[DFT (r2SCAN)] Mg3PdAg (Cmcm, #63): unscreened Drude plasma frequency ħω_p = 7.34 eV, unscreened plasma energy (minimum over polarisation directions) = 7.12 eV, position of the lowest plasmon resonance = 8.29 eV, plasmonic figure of merit −ε′/ε″ at 633 nm = 0.91, solar absorptivity of the opaque material = 21 %, visible light transmission (VLT) through a 10 nm film = 32 %
[r2SCAN+U+rVV10] K3Mn2Br5Cl2 (I4/mmm, #139): conduction-band density-of-states effective mass = 0.54 m_e, electron effective density of states (Nc) at 300 K = 9.9e+18 per cm³, spacing of the two lowest conduction bands in the spin channel of the CBM = 0.08 eV, effective mass of a hole (m*h) = 5.5 m_e, hole density-of-states effective mass = 7.1 m_e, valence-band effective DOS at 300 K = 4.8e+20 per cm³
[hybrid DFT (HSE06)] CuCoSiS4 (Imma): calculated band gap Eg = 1.44 eV
[DFT (r2SCAN)] Sc2CoNiGa (Imm2, #44): shear modulus G = 46.6 GPa, tensile modulus = 123 GPa, Poisson's ratio ν = 0.32, D_calc = 5.89 g/cc, incompressibility K = 114 GPa, universal anisotropy index (5G_V/GR + KV/KR − 6) = 0.97
[hybrid DFT (HSE06)] RbCo2RhCl8 (R-3): calculated direct gap Eg^dir = 3.01 eV
[r2SCAN + spin-orbit coupling] C7H7BrO (P2_1, #4): SOC-induced valence-band spin splitting = 16 meV, linear spin-splitting coefficient for holes = 0.28 eV Å, conduction band spin-splitting energy = 0.00 meV
[r2SCAN + spin-orbit coupling] CuPt-ordered InGaAs2 (R3m): SOC-induced valence-band spin splitting = 0.00 meV, linear spin-splitting coefficient for holes = 0.10 eV Å, conduction band spin-splitting energy = 7 meV, CB spin-splitting coefficient α = 1.6 eV Å
[r2SCAN+rVV10 shifted to the HSE06 gap] Ba2TeSe (P4/mmm): calculated onset energy in excess of the band gap Eg = 0.30 eV, direct absorption onset at α = 10 μm⁻¹ = 2.98 eV, direct contribution to the absorption coefficient at 589 nm = 0.00 per μm, ideal solar cell efficiency for a 0.5 μm thick absorber with direct absorption only = 8.3 %
[DFT (r2SCAN)] CaMnSe2 (R-3m, #166): net magnetization = 0.00 μB/atom
[r2SCAN+rVV10] C19H12O2S2 (C2/c, #15): magnitude of the S quadrupole coupling constant = 27.9 MHz, highest-frequency S NQR line = 15.1 MHz
[DFT (r2SCAN)] NpPd2Au3 (Imm2, #44): Np 6d PDOS at EF (states/eV/Np atom) = 0.19, Np 5f PDOS at EF (states/eV/Np atom) = 0.17, Pd 4d PDOS at EF (states/eV/Pd atom) = 0.11, Au 5d PDOS at EF (states/eV/Au atom) = 0.037
[DFT (r2SCAN)] BaIr2GaGe (P4/nmm, #129): volume per atom = 19.9 Å3/atom